Computed values

compound & system & functional & remark & Arrhenius parameter E$_{a}$ of molecular desorption at 250 °C [eV] & log10 of the frequency factor for molecular desorption in s⁻¹ at 250 °C & log10 of the rate coefficient for molecular desorption in s⁻¹ at 150 °C & log10 of the rate coefficient for molecular desorption in s⁻¹ at 250 °C & log10 of the rate coefficient for molecular desorption in s⁻¹ at 350 °C \\
\hline
adsorbate-free amorphous HfO$_{2}$ & tricarbonyl(trimethylenemethane)ruthenium adsorbed on a full inhibitor layer of (dimethylamino)trimethylsilane (bound by SiMe3(NMe2) → SiC3H9* + C2H6N*; 0.8 per nm²), slab cell with a surface area of 1.19 nm² & transition-state theory on r²SCAN+rVV10 & not checked against measurements; one patch of a glass that a learned potential made; with estimated vibrations & 0.98 & 17.8 & 6.1 & 8.3 & 9.8 \\
clean copper (111) surface & RuO4 adsorbed on a full inhibitor layer of octylphosphonic acid (bound by OctPO3H2 → PC8H18O3* + ½ H2; 5.4 per nm²), slab cell with a surface area of 1.48 nm² & transition-state theory on r²SCAN+rVV10 & not checked against measurements; with estimated vibrations & 0.38 & 15.4 & 10.8 & 11.7 & 12.3 \\